We ran r2SCAN+rVV10 on orthorhombic antipolar Hf0.5Zr0.5O2 (space group No. 61, Pbca) containing gadolinium on 6.25% of its cation sites and charge-balancing oxygen vacancies on 1.56% of its O sites (coherent with the (111) plane of the polar phase at 0% biaxial strain, in its own most stable orientation, one SQS supercell (Hf15Zr15Gd2O63)) and found that its effective coordination number of Gd is 6.4, its mean bond length around Gd is 2.292 Å, its effective coordination number of Hf is 6.8, its mean bond length around Hf is 2.134 Å, its effective coordination number of Zr is 6.7 and its mean bond length around Zr is 2.146 Å.
We ran r2SCAN+rVV10 on gadolinium and niobium co-doped o-HfO2 (Pbcn), dopant contents 3.12% Gd and 3.12% Nb of cation sites (σ = 0, single SQS configuration, Hf30GdNbO64) and found that its effective coordination number of Gd is 5.8, its mean bond length around Gd is 2.257 Å, its effective coordination number of Hf is 5.8, its mean bond length around Hf is 2.080 Å, its effective coordination number of Nb is 5.6 and its mean bond length around Nb is 1.987 Å.
When Gd-substituted m-phase HfO2 (P21/c) with a Gd cation fraction of 6.25% and a compensating O-vacancy fraction of 1.56% (coherent with the (111) plane of the polar phase at 0% biaxial strain, in its own most stable orientation, one SQS supercell (Hf30Gd2O63)) is calculated with r2SCAN+rVV10 (remark: the monoclinic phase is strongly distorted), the effective coordination number of Gd is 6.6, the mean bond length around Gd is 2.315 Å, the effective coordination number of Hf is 6.2, the mean bond length around Hf is 2.115 Å, the effective coordination number of O is 3.2 and the mean bond length around O is 2.125 Å.
We ran r2SCAN+rVV10 on (Gd, Ta)-codoped t-HfO2 (P42/nmc) with dopants on 12.5% and 12.5% of cation sites, respectively (σ = 0, single SQS configuration, Hf24Gd4Ta4O64) (remark: the tetragonal cell is distorted, and is tetragonal only on average) and found that its effective coordination number of Gd is 7.8, its mean bond length around Gd is 2.344 Å, its effective coordination number of Hf is 6.7, its mean bond length around Hf is 2.142 Å, its effective coordination number of Ta is 5.0 and its mean bond length around Ta is 1.957 Å.
When charge-compensated Gd-doped tetragonal ZrO2 (P42/nmc) with Gd on 6.25% of cation sites and vacancies on 1.56% of O sites (coherent with the (111) plane of the polar phase at -1% biaxial strain, in its own most stable orientation, one SQS supercell (Zr30Gd2O63)) is calculated with r2SCAN+rVV10, the effective coordination number of Gd is 7.8, the mean bond length around Gd is 2.339 Å, the effective coordination number of Zr is 6.8, the mean bond length around Zr is 2.156 Å, the effective coordination number of O is 3.4 and the mean bond length around O is 2.165 Å.
When TiO2:Gd,Ta (rutile, 1 Gd_Ti + 1 Ta_Ti in 8 f.u.) (most stable configuration found, fully relaxed cell, P1 symmetry) is calculated with r2SCAN+rVV10 (remark: not checked against measurements), the effective coordination number of Gd is 5.9, the maximum displacement d_max of Gd from its ideal site is 0.19 Å, the mean bond distance around Ta is 1.982 Å, the shortest Ta–X bond (X = any bonded atom) is 1.931 Å, the effective coordination number of Ta is 5.8 and the maximum displacement d_max of Ta from its ideal site is 0.10 Å.
When (Gd, Ta)-codoped t-HfO2 (P42/nmc) with dopants on 6.25% and 6.25% of cation sites, respectively (σ = 0, single SQS configuration, Hf28Gd2Ta2O64) is calculated with r2SCAN+rVV10 (remark: the tetragonal cell is distorted, and is tetragonal only on average), the effective coordination number of Gd is 7.7, the mean bond length around Gd is 2.337 Å, the effective coordination number of Hf is 6.6, the mean bond length around Hf is 2.134 Å, the effective coordination number of Ta is 5.3 and the mean bond length around Ta is 1.975 Å.
When monoclinic (P21/c) ZrO2 with Gd on 3.12% of the cation sites, Ga on 3.12% of the cation sites and compensating vacancies on 1.56% of the O sites (stress-free, one quasi-random Zr30GdGaO63 cell) is calculated with r2SCAN+rVV10, the effective coordination number of Gd is 6.8, the mean bond length around Gd is 2.284 Å, the effective coordination number of Zr is 6.6, the mean bond length around Zr is 2.139 Å, the effective coordination number of Ga is 4.5 and the mean bond length around Ga is 1.956 Å.
We ran r2SCAN+rVV10 on monoclinic (P21/c) ZrO2 with Gd on 6.25% and Ge on 3.12% of cation sites and compensating vacancies on 1.56% of O sites (σ = 0, single SQS configuration, Zr29Gd2GeO63) and found that its effective coordination number of Gd is 6.6, its mean bond length around Gd is 2.289 Å, its effective coordination number of Zr is 6.6, its mean bond length around Zr is 2.139 Å, its effective coordination number of Ge is 4.6 and its mean bond length around Ge is 1.855 Å.
When a rutile TiO2 supercell (8 formula units) containing 1 interstitial H plus 1 Gd substituting for Ti (most stable configuration found, fully relaxed cell, P1 symmetry) is calculated with r2SCAN+rVV10 (remark: not checked against measurements), the effective coordination number of Gd is 5.9, the maximum displacement d_max of Gd from its ideal site is 0.22 Å, the maximum displacement d_max of O from its ideal site is 0.40 Å, the mean bond distance around H is 0.978 Å, the shortest H–X bond (X = any bonded atom) is 0.978 Å and the effective coordination number of H is 1.
When (Gd, Ta)-codoped t-Hf0.5Zr0.5O2 (P42/nmc) with dopants on 6.25% and 6.25% of cation sites, respectively (σ = 0, single SQS configuration, Hf14Zr14Gd2Ta2O64) is calculated with r2SCAN+rVV10, the effective coordination number of Gd is 7.8, the mean bond length around Gd is 2.336 Å, the effective coordination number of Hf is 6.5, the mean bond length around Hf is 2.133 Å, the effective coordination number of Zr is 6.7 and the mean bond length around Zr is 2.155 Å.
We ran r2SCAN+rVV10 on Gd,Sc-codoped polar orthorhombic (Pca2_1) ZrO2 with Gd on 3.12% and Sc on 3.12% of the cation sites and compensating vacancies on 1.56% of the O sites (σ = 0, single SQS configuration, Zr30GdScO63) and found that its effective coordination number of Gd is 6.8, its mean bond length around Gd is 2.295 Å, its effective coordination number of Zr is 6.7, its mean bond length around Zr is 2.144 Å, its effective coordination number of Sc is 5.8 and its mean bond length around Sc is 2.118 Å.
When charge-compensated Gd-doped tetragonal HfO2 (P42/nmc) with Gd on 12.5% of cation sites and vacancies on 3.12% of O sites (coherent with the (001) plane of the polar phase at 0% biaxial strain, in its own most stable orientation, one SQS supercell (Hf28Gd4O62)) is calculated with r2SCAN+rVV10 (remark: the tetragonal cell is distorted, and is tetragonal only on average), the effective coordination number of Gd is 7.4, the mean bond length around Gd is 2.356 Å, the effective coordination number of Hf is 6.5, the mean bond length around Hf is 2.128 Å, the effective coordination number of O is 3.3 and the mean bond length around O is 2.147 Å.
We ran r2SCAN+rVV10 on tetragonal (P42/nmc) HfO2 with Gd on 12.5% of the cation sites, Si on 6.25% of the cation sites and compensating vacancies on 3.12% of the O sites (stress-free, one quasi-random Hf26Gd4Si2O62 cell) (remark: the tetragonal cell is distorted, and is tetragonal only on average) and found that its effective coordination number of Gd is 7.2, its mean bond length around Gd is 2.327 Å, its effective coordination number of Hf is 6.6, its mean bond length around Hf is 2.130 Å, its effective coordination number of Si is 4.0 and its mean bond length around Si is 1.652 Å.
When orthorhombic antipolar ZrO2 (space group No. 61, Pbca) containing gadolinium on 18.8% of its cation sites and charge-balancing oxygen vacancies on 4.69% of its O sites (σ = 0, single SQS configuration, Zr26Gd6O61) is calculated with r2SCAN+rVV10 (remark: the antipolar phase is strongly distorted; a more distorted form of the stress-free antipolar phase is lower), the effective coordination number of Gd is 6.9, the mean bond length around Gd is 2.334 Å, the effective coordination number of Zr is 6.6, the mean bond length around Zr is 2.144 Å, the effective coordination number of O is 3.4 and the mean bond length around O is 2.167 Å.
When antipolar orthorhombic (Pbca) HfO2 with Gd on 12.5% of the cation sites, Ge on 6.25% of the cation sites and compensating vacancies on 3.12% of the O sites (stress-free, one quasi-random Hf26Gd4Ge2O62 cell) is calculated with r2SCAN+rVV10 (remark: a more distorted form of the stress-free antipolar phase is lower), the effective coordination number of Gd is 6.8, the mean bond length around Gd is 2.306 Å, the effective coordination number of Hf is 6.5, the mean bond length around Hf is 2.124 Å, the effective coordination number of Ge is 4.9 and the mean bond length around Ge is 1.862 Å.